Simulation summary

| Crystal | System | Theory | Average P–Si bond length over 3 bonds to the defect P [angstrom] |
|---|---|---|---|
| 4H-silicon carbide | substitutional P impurity at the C site paired with a substitutional vanadium impurity at the Si site, 4H, q = 0, point group C3v | HSE06 at r2SCAN's lattice | 2.153 |